Simulation summary

Formula; Symmetry; Theory; Remark; Enthalpy of mixing ΔH_mix from the Fm-3m end members NaBr and NaCl [meV per atom]
Na4BrCl3; Pm-3m; PET-MAD-S 1.6 (machine-learned potential); -; 10.55
Na2BrCl; P4/mmm; HSE06 hybrid DFT; doubtful: it includes the strain energy of another functional's geometry; 11.27